Computed values

compound, space group, system, method, remark, result
InZnZr4C2, P-6m2, -, r²SCAN+D3(BJ), -, mean density of states in a window of roughly ±0.2 eV centred on E_F 0.617 states/eV per atom
ordered NbW0.8Mo0.2, P4/mmm, -, r²SCAN+SOC, -, mean density of states in a window of roughly ±0.2 eV centred on E_F 0.645 states/eV per atom
MoW2Nb3(110), P4mm, 9.0 Å film, optB88-vdW, -, mean density of states in a window of roughly ±0.2 eV centred on E_F 0.860 states/eV per atom
Au6PdMg(100), I4/mmm, 6.0 Å film, GGA-PBEsol, -, mean density of states in a window of roughly ±0.2 eV centred on E_F 0.357 states/eV per atom
Sn6Mn6Hf(10-11), P6/mmm, 8.2 Å film, r²SCAN, -, mean density of states in a window of roughly ±0.2 eV centred on E_F 0.535 states/eV per atom; spin polarization near the Fermi level -29.32 %; largest local magnetic moment (spin contribution) 4.098 μB
Hf6Zr2N, Fm-3m, "(111) surface, 20.6 Å film", vdW-DF3-opt2, -, mean density of states in a window of roughly ±0.2 eV centred on E_F 1.163 states/eV per atom
LaCaS2(110), P4/mmm, 11.5 Å film, HISS+SOC, -, mean density of states in a window of roughly ±0.2 eV centred on E_F 0.279 states/eV per atom
Bi2InY, -, "slab cut parallel to the (110) plane, about 9 Å thick", GGA-PBEsol, doubtful, mean density of states in a window of roughly ±0.2 eV centred on E_F 0.488 states/eV per atom
MoW2Ta3(010), Cmmm, 20.3 Å film, TASK, -, mean density of states in a window of roughly ±0.2 eV centred on E_F 0.723 states/eV per atom
Ga4NiPd2Ca(10-10), R-3m, 3.6 Å film, GGA-PBEsol, -, mean density of states in a window of roughly ±0.2 eV centred on E_F 0.718 states/eV per atom
Ni6W7(10-11), R-3m, 8.1 Å film, GGA-PBEsol, -, mean density of states in a window of roughly ±0.2 eV centred on E_F 1.042 states/eV per atom
epsilon-Ti2N, P42/mnm, "(001) surface, 4.5 Å film", GGA-PBEsol, -, mean density of states in a window of roughly ±0.2 eV centred on E_F 1.059 states/eV per atom
RhZrMg(001), Pnma, 16.3 Å film, HSE, -, mean density of states in a window of roughly ±0.2 eV centred on E_F 0.549 states/eV per atom
Ga4Au2Sc3(001), C2/m, 21.9 Å film, GGA-PBEsol, -, mean density of states in a window of roughly ±0.2 eV centred on E_F 0.498 states/eV per atom
CuAuTiHf, P4mm, -, HISS, -, mean density of states in a window of roughly ±0.2 eV centred on E_F 0.408 states/eV per atom; average Fermi velocity 5.345 10⁵ m/s
Ga5Ti2(100), P4/mbm, 9.0 Å film, GGA-PBEsol, -, mean density of states in a window of roughly ±0.2 eV centred on E_F 0.851 states/eV per atom